First-principles data

Within HSE06 with spin–orbit coupling, CaN2Ti in Pmmn is found to have a undoped conductivity over relaxation time (900 K) of 7.6e-05 ×10¹⁸ per Ω m s. Fe3Y in P6_3/mmc was studied in DFT-r2SCAN, where its highest mode slope equals 4.5 cm-1/GPa, its highest mode Gruneisen parameter equals 1.66, its least Gruneisen parameter of modes from 50 cm-1 equals 0.53 and its bulk modulus equals 106 GPa. yttrium indium oxide in P6_3cm was studied in DFT-r2SCAN, where its electron Frohlich coupling equals 1.53, its electron polaron binding equals 104 meV, its electron polaron mass equals 0.53 m_e and its mean longitudinal polar phonon equals 66 meV. Within DFT-r2SCAN, wurtzite CdS in P63mc (remark: signs depend on the cell's orientation) is found to have a second-harmonic coefficient (d33) of 12.9 pm/V and a second-harmonic coefficient (d31) of -6.69 pm/V.